Calculated properties

- trigonal Ga4Al2Sb3P3 [P3m1]: HSE06 calculated band-gap energy 0.2 eV